Computed values

1. interstitial O near the interface of amorphous HfO2 on amorphous InGaZnO4, 6.1 Å into the amorphous InGaZnO4 from interface 1, bonded to 1 In + 1 O + 1 Zn at charge 0, bonded to 3 Ga + 1 In at charge -2, Fermi level at the VBM of amorphous InGaZnO4, against O2 molecules: HISS (remark: one site in one model; not checked against measurements) formation energy (charge 0) 1.32 eV, formation energy (charge -1) 4.60 eV, formation energy (charge -2) 6.27 eV
2. V_O near the a-Al2O3/bixbyite-In2O3(001) interface, 1.1 Å into the amorphous Al2O3 from interface 2, at a site bonded to 3 Al + 1 In, Fermi level at the VBM of bixbyite In2O3, against O2 molecules: HISS (remark: one site in one model; a charge may be bound only by the small cell; not checked against measurements) formation energy (charge +1) 1.87 eV
3. an O vacancy near the interface of amorphous La2O3 on amorphous SiO2, 1.8 Å into the amorphous La2O3 from interface 1, at a site bonded to 4 La, Fermi level at the VBM of amorphous La2O3, against O2 molecules: r²SCAN (remark: one site in one model; a nearby site is lower; a lower state of another sort isn't counted; not checked against measurements) formation energy (charge +1) 3.14 eV
4. interstitial oxygen in amorphous indium gallium oxide (In:Ga = 2:1), where, in charge state 0, a peroxide bond joins an O bound to Ga (2.07 Å) and In (2.31, 2.55 Å) with an O bound to In (2.14, 2.19 Å), EF at the conduction band bottom, referenced to half the energy of O2: r²SCAN (remark: a learned potential made the glass; not checked against measurements, and a related check on crystals missed; one site in one model) formation energy (charge -2) -0.62 eV